Q: What does r2SCAN give for cubic MgFeRhPt (F-43m, #216)?
A: The density of states within about 0.4 eV of the Fermi level is 0.669 states/eV per atom, the spin polarisation near the Fermi level is -62.23 % and the largest spin moment on one atom is 3.525 μB.

Task: estimate the PBEsol result for a lead-for-indium substitution (site 5 of 6) in triclinic Au5In6Sb4 (P1, #1) (1 of 12 replaced).
Answer: lattice constant a 4.669 Å, lattice constant b 8.102 Å, lattice constant c 10.58 Å, mean distance from the doped site to its 10 nearest neighbours 3.186 Å and change in volume per atom 0.871 %

Q: What does HSE06@PBE give for the (110) face of cubic Rb2SiF6 (Fm-3m, #225) (film 11.9 angstroms in thickness)?
A: The electron affinity is 1.14 eV.

Q: What does PBEsol give for a boron-for-nitrogen substitution (site 1 of 5) in trigonal Cr2TiW2N5 (P3m1, #156) (1 of 20 replaced) (remark: doubtful)?
A: The density of states within about 0.4 eV of the Fermi level is 0.544 states/eV per atom, the spin polarisation near the Fermi level is -0.30 %, the net spin moment of the cell is 0.430 μB and the largest spin moment on one atom is 1.510 μB.